Formula  System  Functional  Remark  Result
amorphous oxide with a metal composition of In:Ga:Zn = 3:1:1  O atom (bonded to 4 In; 3.16 Å from the defect) at interstitial H (charge -1; as H on metal; nearest metals Zn at 1.9 Å, In at 1.9 Å, In at 2.1 Å, In at 3.1 Å and In at 3.2 Å)  DFT (r2SCAN)  such values missed their lab check; a learned potential made the glass; usually not the lowest form at this charge; includes a lasting rearrangement of the glass  C_Q(¹⁷O) 3.90 MHz; electric-field-gradient (EFG) asymmetry η 0.48
amorphous oxide with a metal composition of In:Ga:Zn = 5:1:6  O atom (bonded to 2 In and 2 Zn; 3.63 Å from the defect) at an O vacancy holding one H (charge +1; as H on metal; the missing O was bonded to 3 In and 1 Zn; nearest metals Zn at 2.0 Å, In at 2.3 Å, In at 2.4 Å, In at 2.8 Å and In at 2.8 Å)  DFT (r2SCAN)  such values missed their lab check; a learned potential made the glass  C_Q(¹⁷O) 2.57 MHz; electric-field-gradient (EFG) asymmetry η 0.44
amorphous oxide with a metal composition of In:Ga:Zn = 2:1:1  O atom (bonded to 1 In, 1 Ga and 1 Zn; 3.18 Å from the defect) at an O vacancy holding one H (charge -1; as H on metal; the missing O was bonded to 1 Ga and 2 Zn; nearest metals Zn at 1.6 Å, Ga at 1.6 Å, Zn at 2.6 Å, Zn at 2.7 Å and Zn at 3.4 Å)  DFT (r2SCAN)  such values missed their lab check; a learned potential made the glass; it may ionize in a larger cell; metals trap two of the electrons, and in HSE06 such forms are almost never as stable as charge +1  C_Q(¹⁷O) 4.29 MHz; electric-field-gradient (EFG) asymmetry η 0.43
amorphous In-Zn oxide (In:Zn = 5:1)  O atom (bonded to 3 In at 2.07 to 2.14 Å), defect-free, quenched sample 5  LAK on r2SCAN geometries  such values missed their lab check; a learned potential made the glass  C_Q(¹⁷O) 3.64 MHz
amorphous In-Ga-Zn oxide (In:Ga:Zn = 2:3:1)  O atom (bonded to 2 In, 1 Ga and 1 Zn; 3.17 Å from the defect) at an O vacancy with one H 4.2 Å away (charge -1; as H on metal; the missing O was bonded to 2 In and 2 Ga; the metals nearest to the vacant site are In at 1.6 Å, Zn at 1.8 Å, Ga at 1.9 Å, Ga at 3.1 Å and Ga at 3.6 Å)  HSE06 on r2SCAN geometries  such values missed their lab check; a learned potential made the glass; it may ionize in a larger cell; metals trap two of the electrons, and in HSE06 such forms are almost never as stable as charge +1  C_Q(¹⁷O) -2.59 MHz
amorphous oxide with a metal composition of In:Ga:Zn = 1:4:1  O atom (bonded to 3 Ga at 1.84 to 1.89 Å), defect-free, quenched sample 6  r2SCAN with semicore states  such values missed their lab check; a learned potential made the glass  C_Q(¹⁷O) 5.85 MHz
amorphous oxide of Ga and Zn in the atomic ratio 5:1  O atom (bonded to 3 Ga at 1.81 to 2.16 Å), defect-free, quenched sample 4  LAK on r2SCAN geometries  such values missed their lab check; a learned potential made the glass  C_Q(¹⁷O) 5.50 MHz
amorphous oxide with a metal composition of In:Ga:Zn = 2:1:3  O atom (bonded to 1 In, 1 Ga and 2 Zn; 3.23 Å from the defect) at interstitial H (charge -1; as a hydroxyl; nearest metals Zn at 2.4 Å, Ga at 2.5 Å, Ga at 2.5 Å, Ga at 2.6 Å and Zn at 3.3 Å)  HSE06 on r2SCAN geometries  such values missed their lab check; a learned potential made the glass; metals trap two of the electrons, and in HSE06 such forms are almost never as stable as charge +1; includes a lasting rearrangement of the glass  C_Q(¹⁷O) -3.89 MHz